First-principles data

diamond cubic Si, Pt_Si-Sn_Si complex, in its lowest form at each charge
functional: HSE
remark: a charge isn't stable at this strain
E_f(ε) − E_f(0) for charge state q = -1 with EF at the VBM, biaxial strain ε = -2% in the (001) plane, most favorable orientation: -135 meV

reaction CH3CH2OH* + F* → CH3CH2O* + HF* on Rh(111) precovered with 9.9 F per nm², 1.01 nm² cell
functional: rev-vdW-DF2
remark: this method missed its lab check on clean surfaces' barriers; it binds differently on the clean surface
transition-state destabilization relative to the clean surface, both energies referenced to the gas (positive = less stable): 0.41 eV

hydroxylated m-ZrO2(-111), 4.5 bridging OH groups per nm², ordered monolayer of the silanetriol C8H20O3Si (O-H* + R-Si(OH)3 → O-Si(OH)2R* + H2O, R = octyl), 2.25 molecules per nm², 1 per cell
functional: rev-vdW-DF2
remark: this kind of calculation missed its lab check; such tilts were far too large; the silanes aren't cross-linked; protons moved, so the layer isn't quite the equation's product; includes a rearrangement of the surface
chain tilt angle from the surface normal: 66 °

Ge (Fd-3m), Pb on Ge's site at the 30° Shockley partial, Burgers vector 1/6⟨112⟩, line along ⟨110⟩, glide plane (111), core structure: glide set, with its core atoms paired along the line, one defect per 16.1 Å of line
functional: HSE06 on r²SCAN geometries
remark: the same calculation in r2SCAN missed its lab check in Si; an electronic state is unsure
defect–dislocation interaction energy at defect charge q = 0, with attraction counted as positive: 0.33 eV

β-phase Si3N4(0001), clean and reconstructed, one impact of a neutral 25 eV H atom, incident along the normal, on a line that passes 1.78 Å from N 0.8 Å below the top and 0.46 Å from Si 1.9 Å below the top, slab at 0 K, depths below the host's highest atom, negative above it
functional: r²SCAN molecular dynamics
remark: one trajectory, not a mean
depth coordinate of the projectile at time 5.2 fs: 1.43 Å
depth coordinate of the projectile at time 6.2 fs: 1.46 Å
depth coordinate of the projectile at time 10.2 fs: 1.20 Å
depth coordinate of the projectile at time 15.2 fs: 0.39 Å
depth coordinate of the projectile at time 20 fs: -0.81 Å
depth coordinate of the projectile at time 23.8 fs: -1.83 Å

Bi3SbTe6 (#166), B_i defect, an ordered alloy
functional: r²SCAN+rVV10 with HSE06 band edges + a hydrogenic model with r²SCAN's band mass
remark: a lower state may be missing; spin-orbit coupling matters here, and is left out; this method missed its lab check
ε(+/0) − Ev: 0.70 eV
Ec − ε(+/0): 0.00 eV

m-WO3(001), clean surface, ligand transfer O* + Hacac → O-H* + acac*, which hands acac to a top W atom (originally bonded to 5 O), 1.08 nm² cell
functional: RPBE//r²SCAN+rVV10
remark: not checked against measurements
adsorption energy of the reactant in the initial state, negative when bound: 0.13 eV

amorphous HfO2 surface with OH at an areal density of 6.7 nm⁻², F atom (bonded to Si, and to Hf of the surface) of intact adsorbed SiMe3F, coverage 0.84 per nm²
functional: r²SCAN ΔSCF on r²SCAN+rVV10 geometries
remark: its lab check passed, but had no case like this; one small patch, and a learned potential made the glass
F 1s BE (vs. E_vac of the adsorbate-free surface, one-point calibration to experiment): 691.60 eV

In-Ga-Zn oxide (amorphous, 2:3:1 metal atomic ratio), O atom (bonded to 1 In, 1 Ga and 1 Zn; 2.78 Å from the defect) at an O vacancy with one H 2.0 Å away (charge -1; as H on metal; the missing O was bonded to 1 In and 2 Ga; the metals nearest to the vacant site are In at 1.5 Å, Ga at 2.0 Å, Ga at 2.6 Å, Zn at 3.3 Å and Ga at 3.4 Å)
functional: HSE06 on r²SCAN geometries
remark: such values missed their lab check; a learned potential made the glass; it may ionize in a larger cell; metals trap two of the electrons, and in HSE06 such forms are almost never as stable as charge +1
C_Q(¹⁷O): 5.93 MHz

a Ga dangling bond (backed by three As) with added Cl near the interface of HfO2 on GaAs(110), 0.9 Å into the GaAs from interface 2, the lower (110) face of GaAs against HfO2
functional: HISS
remark: one site in one model; the site was built around H, so may be tight; a lower structure may be missing; the passivant also bonds to other atoms; not checked against measurements
detachment energy of chlorine as a free atom, with the charge state staying at 0: 3.74 eV
energy cost of removing the bound Cl as a free atom with the Fermi energy at the valence band edge Ev of GaAs: 2.42 eV
chlorine binding energy referenced to the isolated atom (Fermi energy at the center of the GaAs bandgap, positive if favorable): 3.23 eV
chlorine binding energy referenced to the isolated atom in the n-type limit (Fermi energy at the CBM of GaAs, positive if favorable): 3.53 eV

In-Ga-Zn oxide (amorphous, 1:1:4 metal atomic ratio), In atom (with a share of the trapped electrons; neighbours O at 2.06, 2.09 and 2.13 Å; nearest metal Zn at 2.72 Å; 1.82 Å from the defect) at an O vacancy holding one H (charge -1; as H on metal; the missing O was bonded to 1 In and 2 Zn; nearest metals Zn at 1.6 Å, Zn at 1.8 Å, In at 1.8 Å, Zn at 2.8 Å and In at 2.9 Å)
functional: HSE06 ΔSCF on r²SCAN geometries
remark: not checked against measurements; a learned potential made the glass; metals trap two of the electrons, and in HSE06 such forms are almost never as stable as charge +1; without the cell's charged background, about 0.2 eV higher per unit of positive charge
core-electron binding energy shift ΔCEBE of In 3d from the In mean in the defect-free film: -0.56 eV

amorphous indium zinc oxide with an atomic In:Zn ratio of 2:1, O atom (neighbours Zn at 1.88 Å (which has 4 O), In at 2.09 Å (5 O), In at 2.13 Å (6 O); 3.49 Å from the defect) at an O vacancy (charge +2; the missing O was bonded to 3 In; nearest metals In at 2.1 Å, In at 2.5 Å, In at 2.8 Å, Zn at 3.0 Å and Zn at 3.3 Å)
functional: LAK ΔSCF on r²SCAN geometries
remark: not checked against measurements; a learned potential made the glass; includes a lasting rearrangement of the glass; without the cell's charged background, about 0.2 eV higher per unit of positive charge
core-electron binding energy shift ΔCEBE of O 1s from the O mean in the defect-free film: -0.21 eV